Simulation summary

r2SCAN+rVV10 run on NO on 1 ML Cl-capped Si(111) (one Cl atop each top Si), molecular adsorption, coverage 0.87 nm⁻² (remark: the gap nearly closes, so it's sensitive to the cell and method; at best metastable, as a reacted form is lower in r2SCAN+rVV10) finished: net Bader charge on the adsorbate = 0.00 e, vacuum level shift on adsorption = -0.02 eV, magnitude of the adsorbate's Hirshfeld spin moment = 0.98 μB